At the r2SCAN meta-GGA level, CaLaAuIn (space group #216) shows a resistivity at 300 K of 53.1 μΩ cm. At the DFT (PBEsol) level, NbTa2Mo (space group #216) shows a resistivity at 300 K of 9.7 μΩ cm. At the r2SCAN meta-GGA level, Mg5Pd (space group P4/mmm) shows a resistivity at 300 K of 5.8 μΩ cm. According to DFT (PBEsol), LaTiSi3 (space group P63/mmc) has a resistivity at 300 K of 26.1 μΩ cm. At the r2SCAN meta-GGA level, LaPd2Al (space group #166) shows a resistivity at 300 K of 16.7 μΩ cm. According to r2SCAN meta-GGA, BaMgAl3 (space group #119) (on the lattice of BaMgGa3) has a resistivity at 300 K of 20.2 μΩ cm. At the r2SCAN meta-GGA level, ScTiAg (space group P4/nmm) shows a resistivity at 300 K of 47.7 μΩ cm. According to r2SCAN meta-GGA, Ba2YS3 (space group #164) has a resistivity at 300 K of 35.3 μΩ cm. At the DFT (PBEsol) level, CaYAgIn (space group #216) shows a resistivity at 300 K of 32.3 μΩ cm. According to r2SCAN meta-GGA, AuZnIn (space group #216) has a resistivity at 300 K of 7.7 μΩ cm. At the DFT (PBEsol) level, TaNb5N6 (space group #187) shows a resistivity at 300 K of 17.1 μΩ cm. At the r2SCAN meta-GGA level, SrAlSi (space group #63) shows a resistivity at 300 K of 30.7 μΩ cm. According to DFT (PBEsol), delafossite CoPdO2 (space group #166) has a resistivity at 300 K of 4.5 μΩ cm. As measured, it has a resistivity of 2 μΩ cm (delafossite, in the basal plane, 298 K). According to r2SCAN meta-GGA, LiIr (space group #187) has a resistivity at 300 K of 10.0 μΩ cm. According to DFT (PBEsol), TaZn3 (space group #123) has a resistivity at 300 K of 11.6 μΩ cm. At the r2SCAN meta-GGA level, InAu5Al (space group #123) shows a resistivity at 300 K of 12.6 μΩ cm. According to r2SCAN meta-GGA, Ti4AuC2Sb (space group #187) has a resistivity at 300 K of 35.0 μΩ cm. At the DFT (PBEsol) level, SrNiCu2 (space group #160) shows a resistivity at 300 K of 6.2 μΩ cm. According to r2SCAN meta-GGA, HfZrCSe (space group R3m) (on the lattice of HfZrCS) (remark: doubtful) has a resistivity at 300 K of 28.8 μΩ cm. At the DFT (PBEsol) level, ordered Zr1.5Ti1.5C2 (space group #5) (on the lattice of Zr3Mo3C4) shows a resistivity at 300 K of 65.2 μΩ cm. According to DFT (PBEsol), ZrAl2Ge (space group I4/mmm) has a resistivity at 300 K of 25.2 μΩ cm. According to DFT (PBEsol), Mo3Al (space group #63) has a resistivity at 300 K of 41.8 μΩ cm. Experiment gives Mo3Al (Pm-3n) a resistivity of 45.9 μΩ cm (293 K). At the DFT (PBEsol) level, LaPtNiSi (space group #160) shows a resistivity at 300 K of 16.6 μΩ cm. According to DFT (PBEsol), ZrV2B6 (space group #191) (on the lattice of NbV2B6) has a resistivity at 300 K of 7.8 μΩ cm.